Computed values

zinc-blende gallium(III) phosphide (F4̄3m), O_P-S_P associate, charge +1, spin 1/2, about Cs symmetry, nucleus: P with 4 Ga at 2.36 Å, 5.98 Å from the atom with the most spin, mean of 2 alike | DD-PBE0 on HSE06 geometries (remark: this charge is never the stable one; the isotropic part lacks core polarization) | isotropic ³¹P hyperfine coupling constant 44.5 MHz | ³¹P anisotropic hyperfine coupling constant b (A∥ = a + 2b) 5.66 MHz